Calculated properties

cubic Y2O3 (Ia-3), Ca on Y's site next to Ge on Y's site, charge 0, on the Y site with 6 O at 2.25 to 2.33 Å, atom: Ca with 6 O at 2.27 to 2.62 Å, part of the defect by DFT (r2SCAN) => Ca Bader charge q (ground state) 1.57 e
amorphous Ga-Zn oxide (Ga:Zn = 5:1), Ga atom (neighbours O at 1.82, 1.84, 1.89 and 1.90 Å; nearest metal Ga at 3.06 Å; 2.35 Å from the defect) at interstitial H (charge +1; as a hydroxyl; nearest metals Ga at 2.4 Å, Ga at 2.5 Å, Ga at 2.7 Å, Ga at 3.1 Å and Ga at 3.4 Å) by DFT (r2SCAN) (remark: such values missed their lab check; a learned potential made the glass; includes a lasting rearrangement of the glass) => ⁷¹Ga quadrupolar coupling constant C_Q 16.4 MHz, electric-field-gradient (EFG) asymmetry η 0.77
Al₂Au (Fm-3m), free-standing wire, 0.57 nm across and running along [110],, 6 atoms per repeat, as Al4Au2 by RPBE on rescaled r2SCAN geometries (remark: partly reconstructed from the ideal cut; run without spin, though it may be magnetic) => N(EF) (with broadening, EF within the gap) 0.231 states/(eV atom)
HfSiO₄ (I4₁/amd), Ti dopant on a Hf site paired with a vacancy on the Si sublattice, charge -1, spin 1/2, about C2v symmetry, nucleus: O with 1 O at 1.31 Å and 2 Hf at 2.14 to 2.81 Å, with the most spin, mean of 2 alike by r2SCAN on HSE06 geometries (remark: in a test radical the isotropic part was over 25% off the all-electron value) => isotropic ¹⁷O hyperfine constant A_iso -65.5 MHz, ¹⁷O anisotropic HFCC A_aniso (A∥ = A_iso + 2A_aniso) -85.7 MHz
monoclinic (P21/c) Hf0.5Zr0.5O2 with Y on 12.5% of the cation sites and Mo on 6.25% of the cation sites, stress-free, one quasi-random Hf13Zr13Y4Mo2O64 cell by r2SCAN+rVV10 (remark: not checked against measurements) => K_VRH 153 GPa, Hill average of the shear modulus, μH 88 GPa
ZrHfO₄ (Pc), Al dopant on a Hf site paired with a Si dopant on a Hf site, polar orthorhombic phase, Hf and Zr in alternate (001) planes, charge 0, spin 1/2, about C1 symmetry, nucleus: Zr with 7 O at 2.05 to 2.32 Å, 3.44 Å from the atom with the most spin by r2SCAN on HSE06 geometries (remark: a lower, rearranged state exists) => ⁹¹Zr nuclear quadrupole coupling constant (NQCC) -21.9 MHz, net unpaired spin inside the atomic Voronoi polyhedron -0.001 electrons
monoclinic ZrO₂ (P2₁/c), Ca dopant on a Zr site paired with a Cl dopant on an O site, charge -2, spin 1/2, on the O site with 3 Zr at a mean 2.09 Å, about C1 symmetry, nucleus: O with 4 Zr at 2.13 to 2.23 Å, 2.16 Å from the atom with the most spin by DD-PBE0 on HSE06 geometries => isotropic ¹⁷O hyperfine constant A_iso 0.27 MHz, ¹⁷O anisotropic HFCC A_aniso (A∥ = A_iso + 2A_aniso) -2.78 MHz, nuclear quadrupole coupling constant of ¹⁷O -1.00 MHz, net unpaired spin inside the atomic Voronoi polyhedron 0.038 electrons
clean TiN(100), F atom (bonded to Ti of the surface) of the adsorbed product of the step WF6 → WF5* + F*, coverage 0.86 per nm² by r2SCAN ΔSCF on r2SCAN+rVV10 geometries (remark: not checked against measurements; the program warned about the relaxation's electronic state; the product may have lower forms) => ΔBE(F 1s) vs. F bonded to W in WF₆(g) (adsorbate-free surface work function Φ added) -6.77 eV, F 1s BE shift, initial-state part (adsorbate-free surface WF added, reference: F bonded to W in gas-phase WF₆) -4.12 eV, electronic relaxation part of the work-function-corrected fluorine 1s XPS shift vs. F attached to W in WF₆ vapour (Φ of the adsorbate-free surface added) -2.65 eV
amorphous InGaZnO4 (cooled at 3 K/ps), O atom (bonded to 1 In, 1 Ga and 1 Zn; 2.02 Å from the defect) at interstitial H (charge +1; as a hydroxyl; nearest metals Ga at 2.4 Å, Zn at 2.5 Å, In at 2.6 Å, In at 3.1 Å and Zn at 3.1 Å) by HSE06 on r2SCAN geometries (remark: such values missed their lab check; a learned potential made the glass) => NQCC C_Q for ¹⁷O 5.29 MHz
α-cristobalite SiO₂(101) surface with 4.9 single silanols/nm², etch step (*O)2TiF2 + HF(g) → (*O)TiF3 + *OH (HF breaking the Ti-O back bond; once the site has reacted with 1 HF; Ti in place of the reacting Si atom; the site also has a dative bond to *OH), 1.63 nm² cell by RPBE//r2SCAN+rVV10 (remark: r2SCAN+rVV10 missed its lab check on barriers) => reverse activation energy 0.44 eV
a-Zn₂SiO₄, reaction Si-O + HCl → Si-Cl + H-O of one molecule with one Si-O bond, at one 1.63 Å bond picked as typical, with the attacked Si bonded to 4 O, and the leaving O to 1 Si and 2 Zn at angles of 122° and 129° to the bond by PBE0-D3(BJ) on r2SCAN+rVV10 geometries (remark: the same calculation in r2SCAN+rVV10 missed its lab check on reaction energies; a learned potential made the glass; other bonds change too; the search is unsure in glasses with a metal; the molecule falls apart with no barrier) => energy of reaction from the separated gas molecule and glass, negative when energetically favored 1.61 eV
AlN, C dopant on a N site paired with a C dopant on a N site, charge +3, spin 1/2, about Cs symmetry, nucleus: Al with 3 N at 1.85 Å and 1 C at 2.24 Å, 3.15 Å from the atom with the most spin, mean of 2 alike by hybrid DFT (HSE06) (remark: the isotropic part lacks core polarization) => isotropic ²⁷Al HFCC 6.87 MHz, ²⁷Al anisotropic hyperfine constant b (A∥ = a + 2b) 2.77 MHz